Calculated properties

crystal  system  functional  remark  result
α-cristobalite SiO2(101) with 4.9 single silanols per nm²  reaction O-H* + Si3H8 → O-SiH2(SiH3)* + SiH4 (first ligand exchange), 1.63 nm² cell  transition-state theory on r2SCAN+rVV10  this method missed its lab check on barriers  log10(k/s⁻¹) from the adsorbed state at 300 °C -3.8; log10(k/s⁻¹) from the adsorbed state at 400 °C -1.6
otherwise clean AlAs(110)  reaction CH3* + H* → CH4(g) (recombinative desorption) at two bonded surface atoms (Al-CH3 and As-H), 1.36 nm² cell  transition-state theory on HSE06-D3(BJ)//r2SCAN+rVV10  r2SCAN+rVV10 missed its lab check on barriers; a higher saddle may lie on the way  log10 of the barrier-crossing rate constant (k in s⁻¹) at 400 °C 2.3; log10 of the barrier-crossing rate constant (k in s⁻¹) at 550 °C 4.2; log10 of the barrier-crossing rate constant (k in s⁻¹) at 700 °C 5.5
clean bixbyite-type Y₂O₃(111)  etch step *OH + *OH → *O + H2O(g) (H2O forming from OH and a neighbouring OH; once the site has reacted with 2 HCl), 1.94 nm² cell  transition-state theory on RPBE//r2SCAN+rVV10  not checked against measurements; the initial surface may have a lower form; the products lie above the transition state; the saddle may be that of another motion  log10 of the barrier-crossing rate constant in s⁻¹ at 25 °C -19.9; log10 of the barrier-crossing rate constant in s⁻¹ at 250 °C -5.5; log10 of the barrier-crossing rate constant in s⁻¹ at 600 °C 2.0
Co(0001) with 1.2 F per nm² on its terrace  etch step *CoF + *F → CoF2(g) (the Co is an adatom, and takes F from the terrace), 0.84 nm² cell  transition-state theory on RPBE//r2SCAN+rVV10  not checked against measurements; the products lie above the transition state  log10 of the first-order rate constant for the step from the initial state, in s⁻¹, at 25 °C 6.3; log10 of the first-order rate constant for the step from the initial state, in s⁻¹, at 250 °C 9.1; log10 of the first-order rate constant for the step from the initial state, in s⁻¹, at 600 °C 10.7